Computed values

When Ba2La2CoTe2O12 in R-3, no. 148 is calculated with r2SCAN+U, the bulk modulus B is 108 GPa.
We ran DFT-r2SCAN on KF in Pm-3m and found that its bulk modulus B is 43 GPa. Experimentally, it has a bulk modulus of 37 GPa (B2, high-pressure phase, extrapolated to zero pressure, static compression).
We ran DFT-r2SCAN on URu2Al10 in Cmcm, no. 63 and found that its bulk modulus B is 123 GPa.
We ran DFT-r2SCAN on IrAu8 in I4/mmm, no. 139 and found that its bulk modulus B is 170 GPa.
We ran r2SCAN+rVV10 on Ca2LaYSe4 in P2/m and found that its bulk modulus B is 66 GPa.
When ordered Hf0.75Zr0.25Nb2 in R3m, no. 160 is calculated with DFT-r2SCAN, the bulk modulus B is 147 GPa.
When V5Mo4Rh in P4/mmm is calculated with DFT-r2SCAN, the bulk modulus B is 239 GPa.
We ran DFT-r2SCAN on MgCu8In3 in R3m, no. 160 and found that its bulk modulus B is 117 GPa.
We ran r2SCAN+rVV10 on C8H7CoN3O2S2 in P-1, no. 2 and found that its bulk modulus B is 15 GPa.
We ran DFT-r2SCAN on Sc4As3Te in Cmmm and found that its bulk modulus B is 86 GPa.
We ran DFT-r2SCAN on BaCu2Si in Pmmn, no. 59 and found that its bulk modulus B is 62 GPa.
When PtCuAl3 in P2_1/m, no. 11 is calculated with DFT-r2SCAN, the bulk modulus B is 129 GPa.